First-principles data

| crystal | space group | case | method | remark | result |
|---|---|---|---|---|---|
| MgNi4Zn | #216 | silver-on-zinc substitution, 1 of 4 replaced | r²SCAN | - | lattice constant a 6.664 Å; mean distance from the doped site to its 16 nearest neighbours 2.817 Å; change in volume per atom 0.842 % |
| HfPt2S2Se4 | #12 | 2D slab, number of layers: 1 | r2SCAN+D3(BJ) | - | cleavage energy 0.38 J/m² |
| LiCaGaN2(010) surface | #14 | 3.4 Å thick | PBEsol+D3 | - | electron affinity 2.38 eV |
| Sb2OSSe | C2/m | - | MACE-MPA-0+D3(BJ) (machine-learned potential) | - | energy of formation -0.74 eV per atom |
| Pd2ZrSi2 | #139 | - | HISS | - | density of states within about 0.4 eV of the Fermi level 0.347 states/eV per atom |
| TcF2Cl2 | Cmmm | - | r2SCAN-L | - | density of states within about 0.4 eV of the Fermi level 0.905 states/eV per atom |
| Ti2STe3 | #6 | 2D slab, number of layers: 1 | rVV10 | doubtful | work function 5.05 eV |
| Ba2AgSbO6 | #87 | - | MACE-MPA-0 (machine-learned potential) | - | lowest optical phonon at the zone centre (negative if imaginary) 22.64 cm⁻¹ |
| Al2Se5 | #12 | neutral selenium vacancy (3-fold site), Se-rich case, periodic cell with 42 atoms | optB88-vdW | doubtful: it includes the strain energy of another functional's geometry | defect formation energy 3.19 eV |
| Nb2Pt3S6Se4 | #156 | neutral sulfur vacancy (site 3 of 6), 45-atom supercell, elemental reference states | SevenNet-0 (machine-learned potential) | doubtful: it includes the strain energy of another functional's geometry | defect formation energy 0.30 eV |
| SrCa3Zn2 | P4mm | - | HSE | doubtful: it includes the strain energy of another functional's geometry | energy of formation -0.12 eV per atom |
| Co3Ni | P63/mmc | neutral Co vacancy, 24-atom cell | HSE | doubtful: the cells may be in different spin or electronic states, so their differences needn't come from the stated change | density of states within about 0.4 eV of the Fermi level 0.303 states/eV per atom; spin polarisation near the Fermi level -37.54 %; net spin moment of the cell 37.42 μB; largest spin moment on one atom 2.131 μB |
| YAgSe2 | #10 | - | r²SCAN | - | mean distance from Ag to its 4 nearest neighbours 2.699 Å |
| Cr3Mn3O8 | #12 | neutral chromium vacancy (site 2 of 2), 28-atom supercell, elemental reference states | r²SCAN | not the ground state | defect formation energy 4.86 eV |
| CdHg2Zn2Se5 | Imm2 | (100) surface, 4.2 Å film | SG4 | doubtful: it includes the strain energy of another functional's geometry | surface energy 0.20 J/m² |
| FrIBrCl | #160 | neutral chlorine self-interstitial, cell size N_atoms = 32 | r2SCAN+D4 | - | net spin moment of the cell 1 μB; largest spin moment on one atom 0.421 μB |